DFT results

Q: What does LDA+U give for Li4V2MoWO8 (space group P-1)?
A: The DOS within ~0.4 eV of E_F is 0.362 states/eV per atom.

Task: estimate the DFT-PBE result for an Y(Zr) center in ZrTi₂ (space group P6/mmm) (8.33% Y-doped).
Answer: DOS within ~0.4 eV of E_F 1.114 states/eV per atom

Q: What does DFT-r2SCAN give for niobium-site vanadium (site 2 of 3) in NbSiC₂ (space group P3m1) (site fraction 1/9)?
A: The DOS within ~0.4 eV of E_F is 0.339 states/eV per atom.

Task: estimate the DFT-r2SCAN result for Si₄GeC₃ (space group P4̄3m) (remark: doubtful).
Answer: DOS within ~0.4 eV of E_F 0.080 states/eV per atom

Q: What does DFT-PBE give for WB4 (space group Immm) (under +1.5% of biaxial strain in the (001) plane)?
A: The DOS within ~0.4 eV of E_F is 0.110 states/eV per atom.

Task: estimate the DFT-r2SCAN result for Al4HfZrC5 (space group Cm).
Answer: DOS within ~0.4 eV of E_F 0.138 states/eV per atom

Q: What does r2SCAN+rVV10 give for a Hᵢ (q = 0) center in ordered Hf₀.₂Ti₀.₈N (space group R3̄m) (40-atom simulation cell)?
A: The DOS within ~0.4 eV of E_F is 0.369 states/eV per atom.

Task: estimate the DFT-PBE result for P substituting for N (next to 6 Hf) in Hf3InN4 (space group Pm-3m) (1 in 16).
Answer: DOS within ~0.4 eV of E_F 0.284 states/eV per atom

Task: estimate the DFT-PBE result for CsCl-type AgZn (remark: doubtful).
Answer: DOS within ~0.4 eV of E_F 0.243 states/eV per atom

Q: What does DFT-PBE give for Cl substituting for S in Hf2S (space group Cmcm) (under -0.75% of biaxial strain in the (11-20) plane, 1 in 8)?
A: The DOS within ~0.4 eV of E_F is 0.476 states/eV per atom.

Task: estimate the DFT-r2SCAN result for a neutral C vacancy in TaNbC2 (space group R-3m) (28-atom cell).
Answer: DOS within ~0.4 eV of E_F 0.347 states/eV per atom

Task: estimate the DFT-PBEsol result for a v(Mn) (q = 0) center in TaMnB₄ (space group R3m) (24-atom supercell at +1% (0001) epitaxial strain).
Answer: DOS within ~0.4 eV of E_F 0.401 states/eV per atom, spin polarization ratio near the Fermi energy 4.06 %, total magnetic moment per cell 0.320 μ_B and largest local spin magnetic moment μ_spin 0.123 μ_B

Q: What does DFT-PBE give for a Nb(Hf) center in HfZr₂N₃ (space group P3̄m1) (site fraction 1/4)?
A: The DOS within ~0.4 eV of E_F is 0.326 states/eV per atom.

Task: estimate the DFT-PBE result for ordered TiSi₀.₈₇₅Ge₀.₁₂₅ (space group C2/m).
Answer: DOS within ~0.4 eV of E_F 0.588 states/eV per atom

Task: estimate the DFT-PBE result for a neutral Ti vacancy (next to 8 Al, 2 Ta and 2 Ti) in TiTaAl2 (space group C2/m) (36-atom cell).
Answer: DOS within ~0.4 eV of E_F 0.642 states/eV per atom

Q: What does DFT-PBE give for a Zn(Al) center in CsCl-type FeAl (site fraction 1/16)?
A: The DOS within ~0.4 eV of E_F is 1.080 states/eV per atom, the spin polarization ratio near the Fermi energy is -58.82 %, the total magnetic moment per cell is 11.63 μ_B and the largest local spin magnetic moment μ_spin is 1.199 μ_B.